Computed values

[DFT-LDA] Ga-doped wurtzite Zn0.67Mg0.33O with Ga on 12.5% of cation sites and charge-compensating vacancies on 6.25% of cation sites, stress-free, one quasi-random Zn23Mg16Ga6O48 cell, single domain (remark: the same calculation in r2SCAN+rVV10 missed its lab check): d33 = 29.7 pm/V, d31 = -12.0 pm/V, d15 = -10.6 pm/V, effective thin-film piezoelectric constant d33,f, clamped in plane, along c = 12.83 pm/V
[DFT-LDA] Ca-Si co-doped wurtzite AlN with 12.5% Ca and 12.5% Si on the cation sites, stress-free, one quasi-random Al36Ca6Si6N48 cell, single domain (remark: the same calculation in r2SCAN+rVV10 missed its lab check): d33 = 7.4 pm/V, d31 = -3.1 pm/V, d15 = -4.4 pm/V, effective thin-film piezoelectric constant d33,f, clamped in plane, along c = 5.12 pm/V
[HSE] polar orthorhombic (Pca21) HfO2 with Gd on 3.12% of the cation sites, Sc on 3.12% of the cation sites and compensating vacancies on 1.56% of the O sites, stress-free, one quasi-random Hf30GdScO63 cell, single domain, axis 1 the long one and 3 along the polarization as counted from fluorite (remark: not checked against measurements): d33 = -1.5 pm/V, d31 = -3.6 pm/V, d32 = -1.4 pm/V, d15 = -3.3 pm/V, d24 = 5.9 pm/V, effective thin-film piezoelectric constant d33,f, clamped in plane, along c = -2.91 pm/V
[GGA-PBEsol] Li-Zr co-doped wurtzite GaN with 2.08% Li and 4.17% Zr on the cation sites, stress-free, one quasi-random Ga45Zr2LiN48 cell, single domain (remark: the same calculation in r2SCAN+rVV10 missed its lab check): d33 = 3.8 pm/V, d31 = -1.8 pm/V, d15 = -3.4 pm/V, effective thin-film piezoelectric constant d33,f, clamped in plane, along c = 2.71 pm/V
[r²SCAN] Si-doped wurtzite ZnO with Si on 4.17% of cation sites and charge-compensating vacancies on 4.17% of cation sites, stress-free, one quasi-random Zn44Si2O48 cell, single domain (remark: the same calculation in r2SCAN+rVV10 missed its lab check): d33 = 11.6 pm/V, d31 = -5.8 pm/V, d15 = -13.0 pm/V, effective thin-film piezoelectric constant d33,f, clamped in plane, along c = 5.99 pm/V
[DFT-LDA] Be-Sn co-doped wurtzite GaN with 8.33% Be and 8.33% Sn on the cation sites, stress-free, one quasi-random Ga40Be4Sn4N48 cell, single domain (remark: the same calculation in r2SCAN+rVV10 missed its lab check): d33 = 3.1 pm/V, d31 = -1.6 pm/V, d15 = -3.5 pm/V, effective thin-film piezoelectric constant d33,f, clamped in plane, along c = 2.22 pm/V
[r²SCAN] wurtzite AlN with Be on 16.7% of the cation sites and Ti on 16.7% of the cation sites, stress-free, one quasi-random Al32Be8Ti8N48 cell, single domain (remark: the same calculation in r2SCAN+rVV10 missed its lab check): d33 = 11.6 pm/V, d31 = -3.8 pm/V, d15 = -0.7 pm/V, effective thin-film piezoelectric constant d33,f, clamped in plane, along c = 8.21 pm/V
[DFT-LDA] polar orthorhombic (Pca2_1) ZrO2, Ge on 3.12% of cation sites, uncompensated O vacancies on 1.56% of O sites, stress-free, one quasi-random Zr31GeO63 cell, single domain, axis 1 the long one and 3 along the polarization as counted from fluorite (remark: not checked against measurements): d33 = -3.7 pm/V, d31 = -0.6 pm/V, d32 = -3.4 pm/V, d15 = -4.1 pm/V, d24 = 9.2 pm/V, effective thin-film piezoelectric constant d33,f, clamped in plane, along c = -5.08 pm/V